First-principles data

compound  symmetry  system  functional  remark  result
ordered Si3.5Ge1.5C2  #160  under 0.5 GPa pressure  rev-vdW-DF2  -  density of states N(E) averaged over approximately E_F ± 0.4 eV 0.252 states/eV per atom
SnSi2  I-4m2  -  r²SCAN  -  volume per atom 24.6 Å³/atom
NbMoS4  #51  under 2 GPa pressure  rVV10  doubtful  density of states N(E) averaged over approximately E_F ± 0.4 eV 0.465 states/eV per atom
WTiV2O8  #12  uniaxial strain ε = +1.5% along [100]  PET-OMat-S (machine-learned potential)  -  volume per atom 11.2 Å³/atom